{"compound": "palladium copper germanide Pd₆Cu₂Ge", "space_group": "P6̄2m, #189", "method": "vdW-DF3-opt2", "remark": "doubtful: it includes the strain energy of another functional's geometry", "E_f [eV per atom]": -0.20}
{"compound": "CrMoCN", "space_group": "P-3m1", "method": "DFT (PBEsol)", "C33 [GPa]": 866.8, "C44 [GPa]": 285.6, "Poisson's ratio ν_H in the Hill approximation": 0.213, "speed of sound (longitudinal, polycrystalline) [km/s]": 9.485, "aggregate shear-wave velocity V_S [km/s]": 5.726, "Θ_D (elastic) [K]": 907.2}
{"compound": "Pd₂K₄H₆BrCl", "space_group": "Imm2, #44", "method": "TM", "calculated bandgap energy [eV]": 2.27}
{"compound": "Ga₄AuPtRh₈Fe₂", "space_group": "I4/mmm, #139", "method": "DFT (PBEsol)", "bulk modulus [GPa]": 225}
{"compound": "intermetallic LuIrSn", "space_group": "P6̄2m, #189", "method": "hybrid DFT (HSE06)", "remark": "doubtful: it includes the strain energy of another functional's geometry", "E_f [eV per atom]": -0.95}
{"compound": "tantalum tungsten molybdenum selenide Ta₂WMoSe₈", "space_group": "P3m1, #156", "system": "point defect S_Se (site 1 of 8), 1 of 24 replaced", "method": "r2SCAN+SOC", "remark": "doubtful: it includes the strain energy of another functional's geometry", "substitutional energy [eV]": -0.50}
{"compound": "hexagonal GaInO₃", "system": "point defect Fe_Ga, 1 of 6 replaced", "method": "DFT (r2SCAN)", "remark": "doubtful: two programs disagree under PBEsol", "substitutional energy [eV]": 1.24}
{"compound": "TlCaTeI", "space_group": "R3m, #160", "system": "neutral point defect Iᵢ, 28-atom cell, μ_i = μ_i(pure element)", "method": "TPSS", "remark": "doubtful: it includes the strain energy of another functional's geometry", "formation enthalpy [eV]": 1.17}
{"compound": "clinopyroxene MnGeO₃ (001)", "system": "7.7 Å thin film", "method": "MACE-MPA-0 (machine-learned potential)", "remark": "not the ground state", "surface formation energy [J m⁻²]": 1.04}
{"compound": "NiAs-type ScTe", "space_group": "P6₃/mmc, #194", "system": "point defect Cd_Sc, 1 of 24 replaced", "method": "DFT (r2SCAN)", "substitutional energy [eV]": 1.94}
{"compound": "strontium calcium niobium oxide SrCaNb₂O₆", "space_group": "I4̄2m, #121", "system": "(100) facet, 5.6 Å thin film", "method": "DFT (r2SCAN)", "mean nearest-neighbour distance [Å]": 2.029, "extent of the slab's atomic coordinates along the surface normal [Å]": 4.718, "minimum nearest-neighbour distance [Å]": 1.866}
{"compound": "intermetallic VRh₃ (111)", "space_group": "Pm3̄m, #221", "system": "6.5 Å thin film", "method": "hybrid DFT (HSE06)", "workfunction [eV]": 5.14}